DFT results

Crystal  Case  Functional  Remark  Result
a-SiO2 with 4.1 OH/nm²  etch step (*O)3Si(OH) + HF(g) + NH3(g) → (*O)3SiF + H2O(g) + NH3(g) (HF replacing OH, with NH3 as the proton's relay), at a site where one Si atom starts bonded to O at 1.59, O at 1.61, O at 1.64, O at 1.65 Å, 1.45 nm² cell  rev-vdW-DF2//r²SCAN+rVV10  not checked against measurements; one patch of a glass that a learned potential made; one site of one small amorphous model; the surface is metastable, as it has a lower form  coadsorption energy of the two molecules before reaction (negative = bound) -1.81 eV; energy change of reaction, separated reactants to products after desorption -0.30 eV; E(adsorbed products) − E(separated reactants) -1.48 eV; desorption energy (E_des) of both product molecules 1.18 eV
Si(111) with a monolayer of H (one on each outermost Si atom)  etch step (*Si)GeBr3 + HF(g) + H2O(g) → *SiH + GeBr3F(g) + H2O(g) (HF breaking the last Ge-Si back bond, with H2O as the proton's relay), 1.15 nm² cell  HSE06-D3(BJ)//r²SCAN+rVV10 with a ωB97M-V cluster correction  not checked against measurements  coadsorption energy E_coads of both reactant molecules (negative = bound) -0.74 eV; ΣE(isolated products) − ΣE(isolated reactants) 0.47 eV; final-state energy relative to the separated reactants (products still adsorbed) -0.16 eV; combined desorption energy of the two volatile products 0.63 eV